DFT results

We ran r2SCAN on Rh3Sn (space group P6_3/mmc, No. 194) and found that its K0 is 223 GPa.